Task: estimate the RPBE at r2SCAN's lattice result for a pair made of a Sr dopant on a La site and an interstitial H atom (Sr_La–H_i) in A-type La2O3 (defect charge 0, C1 point symmetry).
Answer: bond length H-O (at the defect) 0.981 Å and distance H···O (to the nearest acceptor that the defect's H faces) 2.012 Å